1. Y₂Au₄ZnIn (P4/mmm, tetragonal): r²SCAN colour CIELAB (L*) 89, colour CIELAB (a*) -3, colour CIELAB (b*) 19, colour CIELAB (C*) 20
2. Zr₂Se₂S (C2/m, monoclinic): r²SCAN colour CIELAB (L*) 55, colour CIELAB (a*) 9, colour CIELAB (b*) 0.00, colour CIELAB (C*) 9
3. Mg14CuAl (P-6m2): r²SCAN colour CIELAB (L*) 96, colour CIELAB (a*) 0.00, colour CIELAB (b*) 0.00, colour CIELAB (C*) 0.00
4. antiperovskite Ni₃PdN: r²SCAN colour CIELAB (L*) 74, colour CIELAB (a*) 6, colour CIELAB (b*) 9, colour CIELAB (C*) 11
5. Ca₃Cu₄Ga₂ (C2/m, monoclinic): r²SCAN colour CIELAB (L*) 85, colour CIELAB (a*) -5, colour CIELAB (b*) 5, colour CIELAB (C*) 7
6. Mo₂Si (I4/mcm, tetragonal): r²SCAN colour CIELAB (L*) 80, colour CIELAB (a*) -1, colour CIELAB (b*) 7, colour CIELAB (C*) 7
7. URu₂Zn (P4/mmm, tetragonal): r²SCAN colour CIELAB (L*) 81, colour CIELAB (a*) 0.00, colour CIELAB (b*) 6, colour CIELAB (C*) 6
8. CaAgIn2 (Cmcm): r²SCAN colour CIELAB (L*) 82, colour CIELAB (a*) -1, colour CIELAB (b*) -1, colour CIELAB (C*) 1
9. Sc₃Os₂Al (P4/mmm, tetragonal): r²SCAN colour CIELAB (L*) 74, colour CIELAB (a*) 1, colour CIELAB (b*) -1, colour CIELAB (C*) 1
10. Ca₂MgPt₂ (Immm, orthorhombic): r²SCAN colour CIELAB (L*) 73, colour CIELAB (a*) 9, colour CIELAB (b*) 8, colour CIELAB (C*) 13
11. Y₆GeS₄ (Cmcm, orthorhombic): r²SCAN colour CIELAB (L*) 71, colour CIELAB (a*) 8, colour CIELAB (b*) 3, colour CIELAB (C*) 9
12. Mg₇Sb (Fm3̄m, cubic): r²SCAN colour CIELAB (L*) 91, colour CIELAB (a*) -3, colour CIELAB (b*) -2, colour CIELAB (C*) 3